[ωB97M-V with measured sublimation enthalpies and rev-vdW-DF2's formation energy of the solid] reaction Cu(hfac)(cod)(g) + 2 Al(CH3)3(g) → CuAl2(s) + cod(g) + CHCCHCCF2(g) + 2 HCHO(g) + 4 CH3F(g) + 1/2 H2(g), cod: 1,5-cyclooctadiene, hfac: hexafluoroacetylacetonate (remark: this method missed its lab check): 298 K reaction enthalpy = 6.56 eV
[ωB97M-V with measured sublimation enthalpies] the reaction NiCp2(g) → Ni(s) + 5 C2H2(g) (remark: this method missed its lab check): 298 K reaction enthalpy = 8.74 eV
[ωB97M(2) with measured sublimation enthalpies] tungsten film growth reaction WF6(g) + 3 HCHO(g) → W(s) + 3 CO(g) + 6 HF(g) (remark: the same calculation in ωB97M-V missed its lab check): 298 K reaction enthalpy = 2.20 eV
[CCSD(T) with measured sublimation enthalpies] molybdenum film growth reaction Mo(C6H6)2(g) + 8 O3(g) → Mo(s) + 12 CO2(g) + 6 H2(g): 298 K reaction enthalpy = -64.43 eV
[CCSD(T) with measured sublimation enthalpies] net reaction Rh(CH2CHCH2)(CO)2(g) + 3HCOOH(g) = Rh(s) + 8CO(g) + (11/2)H2(g): 298 K reaction enthalpy = 4.50 eV
[CCSD(T) with measured sublimation enthalpies] reaction Ir(hfac)(CO)2(g) + 5/2 N2H4(g) → Ir(s) + 2 CO2(g) + 5 HCN(g) + 6 HF(g), hfac: hexafluoroacetylacetonate: 298 K reaction enthalpy = -1.21 eV
[CCSD(T) with measured sublimation enthalpies] reaction Pt(acac)2(g) + 23 O3(g) → Pt(s) + 10 CO2(g) + 23 O2(g) + 7 H2O(g), acac: acetylacetonate: 298 K reaction enthalpy = -87.79 eV
[CCSD(T) with measured sublimation enthalpies and rev-vdW-DF2's formation energy of the solid] overall reaction 5 TiF4(g) + 32 SiHCl3(g) → Ti5Si3(s) + 9 SiCl4(g) + 20 SiCl3F(g) + 16 H2(g): 298 K reaction enthalpy = -7.29 eV
[ωB97M-V with measured sublimation enthalpies and rev-vdW-DF2's formation energy of the solid] reaction Ni(dmap)2(g) + 3 SiH2Cl2(g) → NiSi2(s) + CH3N(CH3)CH2C(CH3)O(g) + CH3CHCH2(g) + CH3NCH2(g) + SiCl2(g) + H2(g) + 4 HCl(g) + H2O(g), dmap: 1-dimethylamino-2-propoxide (remark: this method missed its lab check): 298 K reaction enthalpy = 4.42 eV
[ωB97M-V with measured sublimation enthalpies and rev-vdW-DF2's formation energy of the solid] the reaction Co(CO)4(g) + 2 SiH3CH3(g) → CoSi2(s) + 4 CO(g) + 2 H2(g) + 2 CH4(g) (remark: this method missed its lab check): 298 K reaction enthalpy = -2.04 eV
[ωB97M(2) with measured sublimation enthalpies and rev-vdW-DF2's formation energy of the solid] reaction 2 Ni(iPr-amd)2(g) + SiCl4(g) + 8 H2(g) → Ni2Si(s) + 4 CH3CH(CH3)NCHCH3(g) + 4 CH3CHCH2(g) + 4 HCl(g) + 4 NH3(g), iPr-amd: N,N'-diisopropylacetamidinate (remark: the same calculation in ωB97M-V missed its lab check): 298 K reaction enthalpy = 1.18 eV
[ωB97M(2) with measured sublimation enthalpies] reaction Ru(Me-amd)2(CO)2(g) + chd(g) → Ru(s) + cyclo[CH2CH2CH2CH2CHCH](g) + 2 CH3NC(CH3)NCH2(g) + 2 CO(g), Me-amd: N,N'-dimethylacetamidinate, chd: 1,3-cyclohexadiene (remark: the same calculation in ωB97M-V missed its lab check): 298 K reaction enthalpy = 2.67 eV
[ωB97M(2) with measured sublimation enthalpies] the reaction Co(EtCp)2(g) + 5/3 (CH3)2NNH2(g) → Co(s) + 7 C2H4(g) + 10/3 HCN(g) (remark: the same calculation in ωB97M-V missed its lab check): 298 K reaction enthalpy = 6.72 eV
[CCSD(T) with measured sublimation enthalpies and rev-vdW-DF2's formation energy of the solid] reaction 1/2 [ScI3]2(g) + 7/2 Si2Cl6(g) → ScSi(s) + 3 SiCl4(g) + 3 SiCl3I(g): 298 K reaction enthalpy = 0.91 eV
[ωB97M-V with measured sublimation enthalpies and rev-vdW-DF2's formation energy of the solid] reaction Ti(CH3)Cl3(g) + 2 SiHCl3(g) + 4 H2(g) → TiSi2(s) + CH4(g) + 9 HCl(g) (remark: this method missed its lab check): 298 K reaction enthalpy = 4.99 eV
[CCSD(T) with measured sublimation enthalpies and rev-vdW-DF2's formation energy of the solid] reaction 2 Ni(PF3)4(g) + 9/4 [AlH(CH3)2]2(g) → Ni2Al3(s) + 3/2 Al(CH3)3(g) + 8 PF3(g) + 9/2 CH4(g): 298 K reaction enthalpy = -0.60 eV
[CCSD(T) with measured sublimation enthalpies and rev-vdW-DF2's formation energy of the solid] the reaction TaH3Cp2(g) + Si2H6(g) → TaSi2(s) + 2 CpH(g) + 7/2 H2(g): 298 K reaction enthalpy = -0.92 eV
[ωB97M(2) with measured sublimation enthalpies] reaction 1/2 [Cu(iPr-amd)]2(g) + 1/2 AlCl3(g) → Cu(s) + 1/2 AlCl(g) + CH3CH(CH3)NC(CH3)NC(CH3)CH3(g) + HCl(g), iPr-amd: N,N'-diisopropylacetamidinate (remark: the same calculation in ωB97M-V missed its lab check): 298 K reaction enthalpy = 2.60 eV
[ωB97M-V with measured sublimation enthalpies and rev-vdW-DF2's formation energy of the solid] the reaction Ti(C6H6)2(g) + 9 AlH(CH3)2(g) → Al3Ti(s) + 6 Al(CH3)3(g) + 2 C6H6(g) + 9/2 H2(g) (remark: this method missed its lab check): 298 K reaction enthalpy = -6.07 eV
[CCSD(T) with measured sublimation enthalpies and rev-vdW-DF2's formation energy of the solid] reaction 9 Cu(P(CH3)3)Cp(g) + 7 Al(CH3)3(g) → Cu9Al4(s) + 3 Al(CH3)2Cp(g) + 6 CpH(g) + 9 P(CH3)3(g) + 15/2 C2H4(g) + 9/2 H2(g): 298 K reaction enthalpy = 5.83 eV
[ωB97M(2) with measured sublimation enthalpies and rev-vdW-DF2's formation energy of the solid] the reaction Ni(acac)2(g) + SiH4(g) → NiSi(s) + 2 Hacac(g) + H2(g), Hacac: acetylacetone (enol), acac: acetylacetonate (remark: the same calculation in ωB97M-V missed its lab check): 298 K reaction enthalpy = -1.12 eV